Computed values

Formula & Symmetry & Case & Theory & Result \\
\hline
ordered CdSe₀.₅Te₀.₅(100) surface & Pmn2₁ & film 6.7 angstroms in thickness & r2SCAN+rVV10 & ionisation energy 5.7 eV \\
Na₂AgAsS₄ & Pmn2₁ & - & DFT (PBEsol) & electron effective mass 0.31 m_0 \\
lithium copper oxide (Li₅CuO₄) & C2/m & - & r2SCAN meta-GGA & enthalpy of formation -1.7 eV/atom \\
CaNiIn₂ intermetallic & - & (001) film, roughly 8 Å in thickness, outermost In sites occupied by Cd & DFT (PBEsol) & computed electronic band gap 0.0 eV \\